DFT results

Q: What does HSE06 on r2SCAN geometries give for an O atom (bonded to 1 In, 1 Ga and 1 Zn at 1.81 to 2.25 Å) in amorphous InGaZnO_x (In/Ga/Zn molar ratio 1/2/1) (quenched, defect-free, sample ID 7) (remark: such values missed their lab check; a learned potential made the glass)?
A: The ¹⁷O quadrupolar coupling constant C_Q is 5.99 MHz.

Q: What does HSE06 on r2SCAN geometries give for an O atom (bonded to 3 In and 1 Ga at 2.08 to 2.24 Å) in amorphous InGaZnO_x (In/Ga/Zn molar ratio 3/2/1) (quenched, defect-free, sample ID 8) (remark: such values missed their lab check; a learned potential made the glass; the sign means little, as η is near 1)?
A: The ¹⁷O quadrupolar coupling constant C_Q is -2.61 MHz.

Task: estimate the r²SCAN result for an O atom (bonded to 1 In and 2 Ga at 1.85 to 2.18 Å) in indium gallium oxide (amorphous, 1 In per 2 Ga) (quenched, defect-free, sample ID 6) (remark: such values missed their lab check; a learned potential made the glass).
Answer: ¹⁷O quadrupolar coupling constant C_Q 4.28 MHz and EFG asymmetry parameter η 0.64

Q: What does r²SCAN give for an O atom (bonded to 2 In and 2 Zn; 3.09 Å from the defect) at an O vacancy holding one H (charge -1; as H on metal; the missing O was bonded to 1 In and 2 Zn; nearest metals Zn at 1.7 Å, In at 1.9 Å, Zn at 2.0 Å, Zn at 3.1 Å and Zn at 3.4 Å) in indium zinc oxide (amorphous, 1 In per 1 Zn) (remark: such values missed their lab check; a learned potential made the glass; it may ionize in a larger cell; metals trap two of the electrons, and in HSE06 such forms are almost never as stable as charge +1)?
A: The ¹⁷O quadrupolar coupling constant C_Q is 2.39 MHz and the EFG asymmetry parameter η is 0.66.

Task: estimate the HSE06 on r2SCAN geometries result for an O atom (bonded to 1 Ga and 2 Zn; 3.45 Å from the defect) at an O vacancy (charge +2; the missing O was bonded to 2 Ga and 1 Zn; nearest metals Zn at 2.6 Å, Zn at 3.0 Å, Ga at 3.1 Å, Ga at 3.2 Å and Ga at 3.6 Å) in gallium zinc oxide (amorphous, 2 Ga per 1 Zn) (remark: such values missed their lab check; a learned potential made the glass).
Answer: ¹⁷O quadrupolar coupling constant C_Q 5.11 MHz

Q: What does HSE06 on r2SCAN geometries give for an O atom (of a hydroxyl; neighbours In at 2.18 Å (which has 6 O), In at 2.19 Å (6 O); H at 0.967 Å; 0.97 Å from the defect) at an O vacancy holding two H (charge +2; as one H on metal and a hydroxyl; the missing O was bonded to 2 In and 2 Zn; nearest metals Zn at 1.9 Å, In at 2.4 Å, Zn at 2.7 Å, In at 2.7 Å and Zn at 3.1 Å) in indium zinc oxide (amorphous, 1 In per 2 Zn) (remark: such values missed their lab check; a learned potential made the glass)?
A: The ¹⁷O quadrupolar coupling constant C_Q is -6.48 MHz and the EFG asymmetry parameter η is 0.70.

Q: What does r²SCAN give for an O atom (bonded to 3 Ga; 2.74 Å from the defect) (the higher in coupling of 2 such) at interstitial H (charge -1; as H on metal; nearest metals Ga at 1.6 Å, Ga at 1.8 Å, Ga at 2.8 Å, Ga at 2.8 Å and Ga at 3.0 Å) in amorphous form of Ga₂O₃ (remark: such values missed their lab check; a learned potential made the glass; usually not the lowest form at this charge; includes a lasting rearrangement of the glass)?
A: The ¹⁷O quadrupolar coupling constant C_Q is 6.14 MHz and the EFG asymmetry parameter η is 0.61.

Q: What does HSE06 on r2SCAN geometries give for an O atom (bonded to 4 Zn; 3.72 Å from the defect) at an O vacancy (charge +2; the missing O was bonded to 4 Zn; nearest metals Zn at 2.1 Å, Zn at 2.4 Å, Zn at 2.5 Å, Zn at 2.5 Å and Zn at 3.0 Å) in gallium zinc oxide (amorphous, 1 Ga per 5 Zn) (remark: such values missed their lab check; a learned potential made the glass)?
A: The ¹⁷O quadrupolar coupling constant C_Q is -1.66 MHz.